Simulation summary

## an As dangling bond (backed by two Ga) near the interface of Al2O3 on As-terminated GaAs(001), 0.7 Å into the GaAs from interface 1, the upper As-terminated (001) face of GaAs against Al2O3
HISS results
remark: one site in one model; shallow levels aren't counted
most stable defect charge state with the Fermi energy at the valence-band maximum of GaAs: 1 e
favored charge state under n-type-limit conditions, EF = EC of GaAs: -1 e